Calculated properties

## InSrBa2 [No. 123]
r²SCAN+SOC results
remark: doubtful: it includes the strain energy of another functional's geometry
formation energy per atom: -0.30 eV/atom